## PtSnHfS<sub>6</sub> [Cm]
rev-vdW-DF2 results
reciprocal of the direction-averaged inverse hole effective mass: 0.741 m_e
Sn<sub>2</sub>PtS<sub>6</sub>–Hf<sub>2</sub>PtS<sub>6</sub> mixing energy (C2/m endmembers as reference): 14.16 meV/atom

## Th<sub>2</sub>NSbO [I-4m2]
LDA results
reciprocal of the direction-averaged inverse hole effective mass: 0.279 m_e

## Al<sub>3</sub>GaInP<sub>5</sub> [R3m]
r2SCAN results
reciprocal of the direction-averaged inverse hole effective mass: 0.361 m_e

## Be4CdTe5 [I-4m2]
r2SCAN results
reciprocal of the direction-averaged inverse hole effective mass: 0.343 m_e

## Mg2SeIBr [C2/m]
MS0 results
remark: doubtful
reciprocal of the direction-averaged inverse hole effective mass: 0.658 m_e

## Ga<sub>2</sub>Te<sub>5</sub> [I4/m]
LDA results
reciprocal of the direction-averaged inverse hole effective mass: 0.257 m_e

## CaCdI4 [C2/m], sheet, 2 layers
r2SCAN+D3(BJ) results
remark: doubtful
reciprocal of the direction-averaged inverse hole effective mass: 0.740 m_e

## Zn<sub>3</sub>Mg<sub>2</sub>S<sub>2</sub>O<sub>3</sub> [P1]
PBEsol results
reciprocal of the direction-averaged inverse hole effective mass: 0.634 m_e
Hill-averaged shear modulus G<sub>H</sub>: 32.51 GPa
VRH Young's modulus: 88.10 GPa
highest phonon frequency at q = 0 for the cell used in the calculation: 529.9 1/cm
Mg<sub>2</sub>Zn<sub>3</sub>O<sub>5</sub>–Mg<sub>2</sub>Zn<sub>3</sub>S<sub>5</sub> mixing energy (C2 endmembers as reference): 49.61 meV/atom
ν<sub>H</sub>: 0.355

## MgSrLiSiN<sub>3</sub> [C2/m]
r2SCAN results
reciprocal of the direction-averaged inverse hole effective mass: 1.920 m_e

## Na3AgAu2C6 [C2/m]
r2SCAN results
reciprocal of the direction-averaged inverse hole effective mass: 0.863 m_e
Hill-averaged shear modulus G<sub>H</sub>: 23.07 GPa
VRH Young's modulus: 59.61 GPa
NaAgC<sub>2</sub>–NaAuC<sub>2</sub> mixing energy (P4/mmm endmembers as reference): -2.418 meV/atom
ν<sub>H</sub>: 0.292
longitudinal sound velocity v<sub>l</sub> (polycrystalline): 4.001 km s⁻¹

## Cd<sub>2</sub>SeTe [I-42d]
PBEsol results
reciprocal of the direction-averaged inverse hole effective mass: 0.146 m_e
Hill-averaged shear modulus G<sub>H</sub>: 14.68 GPa
VRH Young's modulus: 39.85 GPa
c<sub>11</sub>: 58.18 GPa
c<sub>12</sub>: 40.76 GPa
c<sub>13</sub>: 40.99 GPa

## Zn<sub>2</sub>Cu<sub>4</sub>SiGeS<sub>8</sub> [C2]
r2SCAN results
reciprocal of the direction-averaged inverse hole effective mass: 0.638 m_e

## ZnNiY<sub>2</sub>O<sub>6</sub> [R-3]
LDA results
reciprocal of the direction-averaged inverse hole effective mass: 2.502 m_e

## SnZrTe<sub>4</sub> [Cmc2<sub>1</sub>], isolated sheet, 1 layer
rev-vdW-DF2 results
reciprocal of the direction-averaged inverse hole effective mass: 0.631 m_e

## AgLiCs<sub>2</sub>Br<sub>2</sub>Cl<sub>2</sub> [Pmm2]
rVV10 results
reciprocal of the direction-averaged inverse hole effective mass: 1.430 m_e

## Cu<sub>2</sub>SiS<sub>2</sub>Se [Imm2]
r2SCAN results
remark: doubtful
reciprocal of the direction-averaged inverse hole effective mass: 1.100 m_e